Calculated properties

At the DFT-r2SCAN level, a substitutional Sc impurity at the Si site in α-quartz SiO<sub>2</sub> in P3<sub>2</sub>21 shows a number of unpaired electrons in the +2 charge state of 1, a number of unpaired electrons in the +1 charge state of 0.0, a number of unpaired electrons in the 0 charge state of 1 and a number of unpaired electrons in the -1 charge state of 0.0. According to r2SCAN+rVV10, a vacuum-separated Hf<sub>0.5</sub>Zr<sub>0.5</sub>O<sub>2</sub> (100) slab containing 6 cation planes and constructed from the non-centrosymmetric orthorhombic structure (space group Pca2_1) (P ∥ c, alternating Hf/Zr planes, 3 H<sub>2</sub>O(ads)/26 Å² on each face) (remark: not checked against measurements) has a mean Bader charge of H2O bound to no cations (at the polarization's positive face) of -0.01 e, a mean bond distance of H<sub>2</sub>O with 1 neighboring cation at the surface with positive polarization charge of 2.41 angstrom and a mean Bader charge on H<sub>2</sub>O bonded to 1 cation at the positive polar face of 0.02 e.